Within harmonic transition-state theory on r2SCAN+rVV10//rev-vdW-DF2, the surface reaction CH2ICHO* + O* ⟶ CH2ICO* + OH* on the Ru(0001) slab (remark: the same calculation in rev-vdW-DF2 missed its lab check on barriers; only an estimate, as no saddle converged; a reactant or product has no intact minimum) is found to have a 200 °C forward rate constant per site at unit coverages, log10(k/s⁻¹) of 4.0, a 300 °C forward rate constant per site at unit coverages, log10(k/s⁻¹) of 5.8 and a 400 °C forward rate constant per site at unit coverages, log10(k/s⁻¹) of 7.0.
Within harmonic transition-state theory on optB88-vdW//rev-vdW-DF2, MoCl2* dissociation to MoCl* + Cl* at the (110) surface of molybdenum (remark: the same calculation in rev-vdW-DF2 missed its lab check on barriers) is found to have a log10 of the rate constant of the forward reaction in s⁻¹ at 200 °C of 8.6, a log10 of the rate constant of the forward reaction in s⁻¹ at 300 °C of 9.3, a log10 of the rate constant of the forward reaction in s⁻¹ at 400 °C of 9.9 and a log₁₀(k_−1/s⁻¹), reverse step, per site with θ = 1 for each reacting adsorbate, T = 300 °C of 9.9.